Calculated properties

At the r²SCAN level, a near-interface V_Si at SiO₂/relaxed Si₀.₇₅Ge₀.₂₅(001) (1.2 Å into the Si0.75Ge0.25 from interface 1, at a site bonded to 1 Ge + 1 O + 2 Si) (remark: one site in one model; one charge is only metastable; includes a wider rearrangement of the stack; the carrier is trapped on other atoms nearby; its rebonding leaves an atom further out short of a bond; the same calculation in HSE06 missed its lab check) shows a (+2/+1) charge transition level above the VBM of Si₀.₇₅Ge₀.₂₅ of -1.57 eV and a (+1/0) charge transition level above the VBM of Si₀.₇₅Ge₀.₂₅ of -0.20 eV.